First-principles data

Within PBE+D3(BJ), Ca3La3Sn2 (Pmmm) (-1.5% biaxial strain in the (001) plane) is found to have a DOS within ~0.2 eV of EF of 1.000 states/eV per atom.
Within PBEsol, Ta4VN5 (I4/m) is found to have a DOS within ~0.2 eV of EF of 0.467 states/eV per atom, a degree of spin polarisation around EF of 28.32 % and a largest atomic spin magnetic moment of 1.360 μ_B.
Within SCAN, C15 ZrV2 (Fd-3m) is found to have a DOS within ~0.2 eV of EF of 1.809 states/eV per atom.
Within LDA, CsCl-type LaIn is found to have a DOS within ~0.2 eV of EF of 0.634 states/eV per atom, a ⟨vF⟩ of 3.141 10⁵ m/s, a GH of 21.63 GPa, a polycrystalline Young's modulus (Hill) of 57.85 GPa, a C11 of 69.59 GPa and a C12 of 53.92 GPa.